First-principles data

TASK predicts that OsPS in P2_1/c, monoclinic has a calculated offset of the lowest direct gap above the band gap from the TASK meta-GGA of 0.37 eV.

TASK predicts that Cl4Li2Mg in Cmmm, orthorhombic has a calculated offset of the lowest direct gap above the band gap from the TASK meta-GGA of 0.00 eV.